Computed values

compound; space group; system; method; remark; result
zircon-type HfSiO4; -; Mn(Hf) center, Q = -1, S = 2, pseudo-C2v symmetry; DD-PBE0 on HSE06 geometries; -; "net spin on all the Hf atoms 0.01 electrons; net spin on all the Mn atoms 3.83 electrons; net spin on all the O atoms 0.15 electrons; net spin on all the Si atoms 0.01 electrons"
Cu2O; No. 224; H(i) center, total magnetization (μB): 0 for q = +1, 1 for q = 0, metastable minimum for q = +1; HSE06; such barriers missed their lab check, and real ones can be far lower; "classical capture barrier from the configuration-coordinate curves (hole capture at charge 0) 0.12 eV; Marcus capture barrier (hole capture at charge 0) 0.10 eV"
gas-phase dissociative electron attachment e⁻ + SiCl3(OSiMe3) → SiCl2(OSiMe3)⁻ + Cl; -; -; CCSD(T)//ωB97X-D3(BJ); not checked against measurements; thermochemical threshold energy at 0 K 2.28 eV
α-GaN; -; S(N)–B(Ga), charge +1, Cs symmetry, local vibrational mode: the 2nd highest of 8; r²SCAN; -; isotope shift of the harmonic wavenumber (¹⁰B in place of ¹¹B at the defect's B) 21.6 cm-1
a-SiO2 with 2.1 OSiMe3/nm² and 2.1 OH/nm²; -; "C atom (in C2H4O; bonded to H, O and C, and to C of the surface) of reacted MeCHO (turned into C3H7O (with CH3 from the slab, on Si)), coverage 0.69 × 10¹⁴ cm⁻²"; PBEsol ΔSCF on r2SCAN+rVV10 geometries; "its lab check passed, but had no case like this; one small patch, and a learned potential made the glass; the surface is metastable, as it has a lower form; other products may be lower"; core-level C 1s binding energy (from the vacuum level of the adsorbate-free surface, calibrated to one measured line) 291.30 eV
PtCoO2; No. 166; brittle cleavage parallel to the (0001) crystallographic plane, delafossite, cut between planes 2.00 Å apart, O-terminated on one side and Pt-terminated on the other; r²SCAN; "not checked against measurements; r2SCAN probably overstates the clean faces' magnetism"; "relaxed work of separation (both faces together, in the 1×1 cell) 4.48 J/m²; peak traction (in rigid separation) 45.8 GPa; opening at the peak traction 0.36 Å"
Re; No. 194; isolated [0001] nanowire with a diameter of 1.25 nm, made, 37 atoms per period; PBEsol + non-self-consistent spin-orbit coupling on rescaled r2SCAN geometries; -; density of states at the Fermi level 0.842 states/(eV atom)
gas-phase abstraction ScCp2Cl + SiCl3 → ScCp2 + SiCl4; -; -; ωB97M-V//ωB97X-D3(BJ); "this method missed its lab check on activation energies; the saddle lies below the separated products"; activation enthalpy at 298 K (from separated reactants, doublet path) -53.2 kJ/mol